Computed values

| Formula | Space group | Method | Result |
|---|---|---|---|
| Fe5Pt | Cmmm | r2SCAN | lightness (L*) 80; colour parameter a* -2; b* (CIELAB color) 5; C* 5 |
| FrNa2Cu3P2 | #166 | r2SCAN with spin–orbit coupling | spin-orbit-induced spin splitting in the valence band 0.00 meV; linear-in-k valence-band spin-splitting parameter 0.00 eV Å; conduction-electron spin splitting 0.00 meV; spin-splitting coefficient α for conduction electrons 0.00 eV Å |
| tetragonal Ca3Mn2Ge3O12 garnet | - | r2SCAN+U shifted to the HSE06 gap | no(589 nm) 1.97; n (E ∥ c, λ = 589 nm) 1.96 |
| molybdenum tetrabromide | #36 | r2SCAN+U+rVV10 | mean atomic volume 29.1 A^3/atom |